{"formula": "indium vanadate-III", "xc": "r2SCAN+rVV10", "crystallographic density D_x [g/cm³]": 4.77, "energy relative to competing phases [meV/atom]": -57, "cohesive energy E_c [eV/atom]": 5.48, "experiment": "InVO4 (phase not stated): density = 4.61 g/cm³ (crystalline phase)"}